DFT results

compound  space group  theory  result
Ti2CoGa  P4/mmm  r²SCAN  K0 144 GPa
NbZrLi4Te2O12  #1  r²SCAN  Vzz(Zr) -5.56 ×10²¹ V/m²; Zr quadrupolar asymmetry parameter ηQ 0.18; absolute value of eQV_zz/h at the zirconium nucleus 23.7 MHz; maximum zirconium nuclear quadrupole resonance (NQR) frequency 7.05 MHz; Vzz(Nb) 7.00 ×10²¹ V/m²; Nb quadrupolar asymmetry parameter ηQ 0.05
Al2(HPO3)3  P63/m  r²SCAN  C11 47.0 GPa; C12 21.0 GPa; C13 14.0 GPa; C33 211 GPa; C44 35.8 GPa
rubidium uranium sulfide Rb2US4  #139  r2SCAN+rVV10  shortest U–S distance 2.45 Å; shortest Rb–S distance 3.34 Å
Al2Ir2Mn2TaHf  #115  r²SCAN  average Bader volume per Hf atom 12.9 Å^3; average Bader volume per Ta atom 13.9 Å^3; average Bader volume per Mn atom 13.3 Å^3; average Bader volume per Ir atom 26.9 Å^3; average Bader volume per Al atom 7.6 Å^3
lithium neodymium germanide LiNdGe2  #62  r²SCAN  interband part of Im ε(ω) at a photon energy of 3 eV 17; interband part of Im ε(ω) at a photon energy of 5 eV 10
CuAl2  I4/mmm  r²SCAN  unscreened Drude plasma energy 10.28 eV; lowest of the three principal unscreened plasma energies 10.16 eV; lowest plasmon frequency 16.35 eV; −ε1/ε2 at 633 nm 1.8; solar absorptivity of the opaque material 14 %; visible transmittance T_vis at a film thickness of 10 nm 19 %
SrGeV2O8  C2/m  r2SCAN shifted to the HSE06 gap  refractive index n along [100] at λ = 589 nm 1.96; n (E ∥ b, λ = 589 nm) 1.98; refractive index along c* at a wavelength of 589 nm 2.05